LaTaNbRu3 (I4/mmm) was studied in DFT-PBEsol, where its transverse acoustic velocity v$_T$ in polycrystalline form equals 2.440 km/s and its Debye temperature from elastic constants equals 313.6 K.
LaY2Cu3O6 (C2/m) was studied in MACE-MPA-0+D3(BJ) (machine-learned potential), where its transverse acoustic velocity v$_T$ in polycrystalline form equals 2.608 km/s and its Debye temperature from elastic constants equals 344.6 K.
NbRuIrCu (Pmmm) was studied in HSEsol, where its transverse acoustic velocity v$_T$ in polycrystalline form equals 2.950 km/s and its Debye temperature from elastic constants equals 410.7 K.
Within PET-MAD-S 1.6 (machine-learned potential), Zn4Cd2Te5Se (Cm) is found to have a transverse acoustic velocity v$_T$ in polycrystalline form of 1.873 km/s and a Debye temperature from elastic constants of 201.6 K.